Calculated properties

Cl on O's site in amorphous Ga-Zn oxide (Ga:Zn = 1:5), at an O site originally bonded to Ga at 1.80 Å, Ga at 1.82 Å, Zn at 1.96 Å; DFT (r2SCAN) (remark: a learned potential made the glass; not checked against measurements; one site in one model; includes a lasting rearrangement of the glass); reaction energy of filling the O vacancy (negative if favourable) (from ½Cl2, charge 0 when empty and +1 when filled, Fermi level at the conduction band minimum): -2.44 eV; reaction energy of filling the O vacancy (negative if favourable) (from ½Cl2, charge +2 when empty and +1 when filled, Fermi level at the conduction band minimum): -3.42 eV
F on O's site in amorphous Ga-Zn oxide (Ga:Zn = 2:1), at an O site originally bonded to Ga at 1.83 Å, Ga at 1.84 Å, Zn at 2.02 Å; DD-PBE0 (remark: a learned potential made the glass; not checked against measurements; one site in one model); reaction energy of filling the O vacancy (negative if favourable) (from ½F2, charge 0 when empty and +1 when filled, Fermi level at the conduction band minimum): -3.50 eV; reaction energy of filling the O vacancy (negative if favourable) (from ½F2, charge +2 when empty and +1 when filled, Fermi level at the conduction band minimum): -6.03 eV
one Cl atom replacing one O atom in a-InGaZnO4 at a reduced density of 5.53 g/cm³, O site originally coordinated by two Ga at 1.81 and 1.90 Å and one In at 2.14 Å; hybrid DFT (HSE06) (remark: a learned potential made the glass; not checked against measurements; one site in one model); reaction energy of filling the O vacancy (negative if favourable) (from ½Cl2, charge 0 when empty and +1 when filled, Fermi level at the conduction band minimum): -1.70 eV; reaction energy of filling the O vacancy (negative if favourable) (from ½Cl2, charge +2 when empty and +1 when filled, Fermi level at the conduction band minimum): -1.41 eV
one Cl atom replacing one O atom in amorphous Ga-Zn oxide (Ga:Zn atomic ratio 5:1), O site originally coordinated by two Ga at 1.81 and 1.92 Å and one Zn at 2.02 Å; HSE06 (relaxed in HSE06) (remark: a learned potential made the glass; not checked against measurements; one site in one model); reaction energy of filling the O vacancy (negative if favourable) (from ½Cl2, charge 0 when empty and +1 when filled, Fermi level at the conduction band minimum): -0.60 eV; reaction energy of filling the O vacancy (negative if favourable) (from ½Cl2, charge +2 when empty and +1 when filled, Fermi level at the conduction band minimum): -2.04 eV